## clean (111) surface of rhodium, band of the skeletal bend at CH bonded to two C and Rh (mixed with the skeletal bend at Rh bonded to two C and 9 Rh; the highest in wavenumber of 3 such; one mode per cell) at the reacting site before the step C5H5* + H* → CpH (earlier: CpH dissociates at a bond to H), simulation cell of 1.0 nm²
rev-vdW-DF2 results
remark: not checked against measurements
infrared intensity (per cell, field normal to the surface): 0.1 km/mol

## reaction of In(OH)2(H2O)-OSn(OH)3 with H3PO4 in water breaking the In-O bond (cluster model of an In, Ga, Zn or Sn oxide such as IGZO or ITO), plus 3 explicit H2O, etchant conc. 1 M, route beginning with attachment of the incoming group to the metal
r2SCAN-D4/SMD//B3LYP-D4 results
remark: this method missed its lab check; includes the metal's uptake of water; the metal may hold too few waters; forms with a further bridge, which can be much lower, were left out
Gibbs energy of the reactant complex relative to the separated reactants (25 °C): -122.1 kJ/mol
Gibbs energy of the first transition state relative to the separated reactants (In-O forms, 25 °C): -119.5 kJ/mol
Gibbs energy of the product complex relative to the separated reactants (25 °C): -126.4 kJ/mol

## ferroelectric LiTaO3 (space group R3c), Pt on Ta's site
r2SCAN results
Bader charge of the Pt atom (defect charge +3): 2.17 e
Bader charge of the Pt atom (defect charge +2): 2.13 e
Bader charge of the Pt atom (defect charge +1): 2.03 e
Bader charge of the Pt atom (defect charge 0): 1.90 e
Bader charge of the Pt atom (defect charge -1): 1.72 e
Bader charge of the Pt atom (defect charge -2): 1.43 e

## second intermediate in the aqueous cleavage of the Zr-O bond of Zr(OH)3-OZr(OH)3 (a cluster model of ZrO2) by HO2⁻ (keeping its O-O bond), 3 further explicit waters, etchant at 1 mol/L, a path on which the metal first binds the new group; at this point: with the bond whole and a new group other than water on the metal
ωB97M-V/SMD//B3LYP-D4 results
Zr-O Wiberg bond order (bond to the leaving group): 0.43

## one Ir atom adsorbed on the Ag(111) slab with an applied equibiaxial tensile strain of 3%
transition-state theory on RPBE with r2SCAN+rVV10's prefactor results
remark: not checked against measurements; the search for paths was incomplete; a saddle lies slightly off the traced path; functionals disagree on its spin
rate per path of hopping in the easiest direction (25 °C): 8e+10 s⁻¹

## amorphous TiSi2O6, reaction Si-O + NH3 → Si-NH2 + H-O of one molecule with one Si-O bond, at one 1.61 Å bond picked for a low product, with the attacked Si bonded to 4 O, and the leaving O to 1 Si and 1 Ti at an angle of 159° to the bond
transition-state theory on r2SCAN+rVV10 results
remark: not checked against measurements; a learned potential made the glass; other bonds change too; the search is unsure in glasses with a metal; the highest of 3 saddles; rough, as the saddle's unstable mode wasn't resolved; no tunnelling or back reaction
log10 of the rate constant in s⁻¹ (once the molecule is beside the bond, 400 °C): 8.6
log10 of the rate constant in s⁻¹ (once the molecule is beside the bond, 900 °C): 10.4

## wurtzite zinc oxide, Al–vacancy complex (Al_Zn–V_Zn), charge -1, C1 symmetry, local vibrational mode: the 3rd highest of 7 found about its light atoms
HSE06 at r2SCAN's lattice results
remark: its lab check passed, but had no case like this; the defect has a further local mode, which wasn't calculated
harmonic wavenumber: 677 cm-1

## amorphous In-Ga-Zn-O (In:Ga:Zn = 3:1:2), Ga atom (bonded to 4 O; 3.78 Å from the defect) at interstitial H (charge +1; as a hydroxyl; nearest metals Zn at 2.4 Å, Zn at 2.5 Å, Zn at 2.7 Å, Zn at 2.8 Å and Ga at 3.1 Å)
r2SCAN results
remark: such values missed their lab check; a learned potential made the glass; the sign means little, as η is near 1
quadrupole coupling C_Q of ⁷¹Ga: -12.6 MHz
field-gradient asymmetry η: 0.99

## gaseous AsCl2(OiPr)⁻, doublet, anion of: dichloro(isopropoxy)arsine
ωB97X-D3(BJ) results
shortest As-Cl distance (center to ligand): 2.461 Å
longest As-Cl distance (center to ligand): 2.510 Å
As-O distance: 1.773 Å
Cl-As-Cl angle: 166 degrees
smallest Cl-As-O angle: 90 degrees
largest Cl-As-O angle: 92 degrees

## the first transition state in the aqueous cleavage of the Si-Si bond of SiHF-Si on an edge of a ten-atom cage cut from silicon and capped with H, as on a (100) face (a cluster model of silicon) by HF with H3O⁺, 3 further explicit waters, etchant at 1 mol/L, its parts already together, associative path; at this point: Si-F forms and H transfer
ωB97M-V/SMD//B3LYP-D4 results
Si-Si Wiberg bond order (bond to the leaving group): 0.96
intrinsic atomic orbital charge on the central Si: 0.75 e
intrinsic atomic orbital charge on the leaving Si: 0.01 e
Si-F Wiberg bond order (forming bond): 0.21

## reaction H2* → 2 H* on Ni/Si-terminated NiSi(111) precovered with 1.9 (EtCp) per nm², A = 1.54 nm²
harmonic transition-state theory on rev-vdW-DF2 results
remark: this method missed its lab check on clean surfaces' barriers; any barrier to entering the layer is left out
log10 of the reaction probability per collision from the gas (300 °C, if the layer doesn't block it): -3.5

## bare cubic TaN(100), distorted, C atom (bonded to 3 H and C; one of 8 alike) of intact adsorbed Ti(OiPr)4, coverage 0.65 per nm²
PBEsol ΔSCF on r2SCAN+rVV10 geometries results
remark: not checked against measurements; the thin slab distorts; the surface is metastable, as it has a lower form; the slab is probably too thin, so it may be 0.4 eV off; the hole is probably overscreened in this small cell
core-level C 1s binding-energy shift (relative to C bonded to 3 H and C in gaseous Ti(OiPr)4, after adding the adsorbate-free surface's work function): -1.08 eV

## adsorbate-free AlN(10-10), ordered monolayer of the carboxylic acid C7HF5O2 (R-COOH → RCOO* + H*, R = pentafluorophenyl, H* on a surface anion), Γ = 4.32 molecules nm⁻², 2/cell
r2SCAN+rVV10 on rev-vdW-DF2 geometries results
remark: not checked against measurements
reaction energy per molecule (from the uncoated surface and the gas, negative if favourable): -4.77 eV

## a-Ga-Zn-O (cation ratio Ga:Zn = 1:2), Ga atom (bonded to 4 O; 3.95 Å from the defect) at an O vacancy holding one H (charge -1; as H on metal; the missing O was bonded to 1 Ga and 3 Zn; nearest metals Zn at 1.3 Å, Ga at 1.7 Å, Zn at 2.0 Å, Zn at 2.1 Å and Zn at 3.2 Å)
LAK on r2SCAN geometries results
remark: such values missed their lab check; a learned potential made the glass; it may ionize in a larger cell; metals trap two of the electrons, and in HSE06 such forms are almost never as stable as charge +1
quadrupole coupling C_Q of ⁷¹Ga: 15.8 MHz

## Zn4SeS3 (space group P-43m), Pt on Zn's site, an ordered alloy
r2SCAN results
remark: this charge state isn't settled
Bader charge of the Pt atom (defect charge +1): 0.37 e

## hydroxylated α-Al2O3(0001), with 15.3 bridging OH per nm², band of the antisymmetric Mo-F stretch of F bonded to Mo (mixed with the bend of OH bonded to two Al; the higher in wavenumber of 2 such; 2 modes per cell) at the reacting site after the step O-H* + MoF6 → O-MoF5* + HF, 1.4 nm² cell
r2SCAN+rVV10 results
remark: such values missed their lab check in r2SCAN+rVV10; the product may have lower forms; less sure, as it couples to atoms that were held
harmonic wavenumber (intensity-weighted mean): 613 cm-1

## phosphorus in place of an tantalum atom in amorphous Ni50Ta50, averaged over the different sites
r2SCAN results
remark: not checked against measurements; a learned potential made the glass; only 2 sites gave a value; sites were chosen for an easy hop of the host's atom
barrier to hop into a neighbouring Ta vacancy: 0.87 eV

## Zr substituting for one Ni atom in the outermost layer of the ferromagnetic Ni(100) surface
r2SCAN+rVV10 on rescaled rev-vdW-DF2 geometries results
remark: the same calculation in rev-vdW-DF2 missed its lab check on pure metals
substitution energy (Zr taken from solid Zr, Ni returned to ferromagnetic solid Ni): -1.83 eV
segregation energy (from the like site 5.2 Å deep, negative if this site is favored): -1.32 eV

## palladium in place of an niobium atom in amorphous NbN, averaged over the different sites
RPBE on r2SCAN geometries results
remark: not checked against measurements; a learned potential made the glass
substitution energy (against bulk Pd and bulk Nb): 2.15 eV

## monoclinic zirconia, La–Ta complex (La_Zr–Ta_Zr), charge -1, spin 1/2, about C1 symmetry, nucleus: Ta with 7 O at 1.99 to 2.25 Å, part of the defect and with the most spin
r2SCAN on HSE06 geometries results
remark: transition-metal guests' couplings missed their lab check; the orbital term is left out, and may be large; the isotropic part lacks core polarization; in a test radical the isotropic part was over 25% off the all-electron value
axial ¹⁸¹Ta hyperfine coupling b (A∥ = a + 2b): -51.6 MHz

## reaction Ru(EtCp)2* → Ru(EtCp)* + (EtCp)* on Ru(0001) precovered with 3.8 CO per nm², A = 1.59 nm²
optB88-vdW//rev-vdW-DF2 results
remark: the same calculation in rev-vdW-DF2 missed its lab check on clean surfaces' barriers; the saddle is mainly another motion than the bond's breaking
activation barrier from the adsorbed reactant: 1.27 eV

## ClF3 on hydroxylated bixbyite Y2O3(111) with 3.1 bridging OH per nm², coverage 0.52 per nm², reacted: split into F2Cl (on O and Y) and F (on Y), 1 Cl-F bond opened
HSE06-D3//r2SCAN+rVV10 results
remark: not checked against measurements; other products may be lower
reactive adsorption energy from the gas (negative if exothermic): -4.65 eV

## amorphous In-Ga-Zn-O (In:Ga:Zn = 2:3:1), metal atom (of those within 4 Å) whose 1s level changes most at interstitial H (charge +1)
LAK ΔSCF on r2SCAN geometries results
remark: not checked against measurements; a learned potential made the glass; some sites aren't minima in HSE06; some sites include a lasting rearrangement of the glass
scatter (1σ) of the core-level In 3d binding-energy shift (over 12 sites where that is In): 0.21 eV

## HfO2 (space group Pca21), Zr on Hf's site, charge -1, spin 1/2, about C1 symmetry, nucleus: O with 3 Hf at 2.12 to 2.24 Å and 1 Zr at 2.22 Å, 2.22 Å from the atom with the most spin
HSE06 results
remark: the electron may be partly the host's own
principal ¹⁷O hyperfine value (smallest in size): -0.41 MHz
principal ¹⁷O hyperfine value (middle in size): 0.57 MHz
principal ¹⁷O hyperfine value (largest in size): -16.3 MHz
core-polarization part of the isotropic ¹⁷O hyperfine coupling: 3.10 MHz

## rhombohedral LaAlO3 (space group R-3c), Cr migration by the interstitial mechanism, path: the lowest for long-range travel, charge +2
PBEsol results
remark: rough, as the host's stress is far from linear; a rival form or path lies close; the supercell may bias an open shell's anisotropy; not checked against measurements
lowest principal value of the saddle's elastic dipole less the ground state's orientation average (positive if it expands the crystal): -9.2 eV
middle principal value of the saddle's elastic dipole less the ground state's orientation average (positive if it expands the crystal): -6.0 eV
highest principal value of the saddle's elastic dipole less the ground state's orientation average (positive if it expands the crystal): 31.2 eV

## gaseous MgH(OH), name: hydrido(hydroxo)magnesium
G0W0@ωB97X-D3(BJ)//ωB97X-D3(BJ) results
remark: not checked against measurements
binding energy of occupied level 2 (counted from the highest, with levels of like energy grouped): 11.0 eV
binding energy of occupied level 3 (counted from the highest, with levels of like energy grouped): 16.2 eV
binding energy of occupied level 4 (counted from the highest, with levels of like energy grouped): 29.3 eV

## the gas-phase ligand exchange IrH2F4 + AlH3 → IrH3F3 + AlH2F
ωB97X-D3(BJ) results
Al-F distance (new bond in the second product): 1.66 Å
Al-F Mayer bond order (new bond in the second product): 1.08
Hirshfeld charge on the Al in the second product: 0.61 e

## slab of Si(111) whose top-layer atoms are each capped with one F, etch step Cl2(g) → Cl (on a further Si) + Cl (on a further Si), with the surface's Si-Si and Si-Si parted, and Si-F formed (the first reaction of Cl2 near the Si-Si back bond of (*Si)SiF3; once the site has reacted with 2 F2), in-plane cell area of 1.15 nm²
HSE06-D3(BJ)//r2SCAN+rVV10 results
remark: not checked against measurements; a ligand bridges two atoms, which the equation doesn't show; an adsorbed atom starts beneath the surface
reaction energy (from the separated reactants to the product): -0.33 eV

## gallium nitride (space group P63mc), PKA on the N sublattice, wurtzite, coordinated by 4 Ga, 192-atom supercell at 0 K, recoil direction about 3° from [11-20] and 38° from the direction to a bonded neighbor, impact parameter 0.2 Å with the N atom 3.2 Å ahead
r2SCAN molecular dynamics results
greatest kinetic energy of any other atom (after a recoil of 11.9 eV): 1.1 eV
greatest kinetic energy of any other atom (after a recoil of 15.7 eV): 1.3 eV
greatest kinetic energy of any other atom (after a recoil of 17.2 eV): 1.4 eV

## amorphous In-Ga-Zn-O (In:Ga:Zn = 2:1:3), In atom (neighbours O at 2.14, 2.17, 2.20, 2.23, 2.23 and 2.26 Å; nearest metal Zn at 2.98 Å), quenched structure 3, no defects
r2SCAN ΔSCF results
remark: not checked against measurements; a learned potential made the glass
core-level In 3d binding-energy shift (relative to its element's mean in the defect-free film): -0.06 eV

## gas-phase dissociative ionization e⁻ + InMe3(NCMe) → InMe3 + MeCN⁺ + 2 e⁻, NCMe: acetonitrile
CCSD(T)//ωB97X-D3(BJ) results
remark: not checked against measurements
thermochemical threshold energy at 0 K: 12.62 eV

## titanium nitride (space group Fm-3m), open step (edge ∥ [11-2]) on the (111) surface (Ti termination), step one layer high on the unreconstructed (243) vicinal surface (terrace width 8.9 Å), edge termination lowest in PBEsol energy at midway μ, least-coordinated atom Ti, 3-fold, N-rich by 1 atom per period relative to bulk and terrace stoichiometry
PBEsol results
remark: such dipoles came out smaller than the few measured ones
step dipole moment per period (positive if it lowers the work function): 0.882 D